Simulation summary

DFT (r2SCAN) gives beryllium diphosphide (space group No. 15) a vibrational free energy at 50 K of 74 meV/atom, a vibrational free energy at 100 K of 74 meV/atom, a vibrational free energy at 200 K of 67 meV/atom, a vibrational free energy at 298 K of 55 meV/atom, a vibrational free energy at 600 K of -18 meV/atom and a vibrational free energy at 1000 K of -170 meV/atom.
r2SCAN+U predicts that Sr6Mn5O15 (space group R32) has a vibrational free energy at 50 K of 61 meV/atom, a vibrational free energy at 100 K of 59 meV/atom, a vibrational free energy at 200 K of 48 meV/atom, a vibrational free energy at 298 K of 30 meV/atom, a vibrational free energy at 600 K of -64 meV/atom and a vibrational free energy at 1000 K of -245 meV/atom.
r2SCAN+rVV10 gives Ba₄BiSbO (space group No. 107) a vibrational free energy at 50 K of 17 meV/atom, a vibrational free energy at 100 K of 8 meV/atom, a vibrational free energy at 200 K of -24 meV/atom, a vibrational free energy at 298 K of -67 meV/atom, a vibrational free energy at 600 K of -246 meV/atom and a vibrational free energy at 1000 K of -542 meV/atom.
r2SCAN+rVV10 predicts that Cr₃MoSe₈ (space group No. 6) has a vibrational free energy at 50 K of 35 meV/atom, a vibrational free energy at 100 K of 32 meV/atom, a vibrational free energy at 200 K of 16 meV/atom, a vibrational free energy at 298 K of -11 meV/atom, a vibrational free energy at 600 K of -136 meV/atom and a vibrational free energy at 1000 K of -360 meV/atom.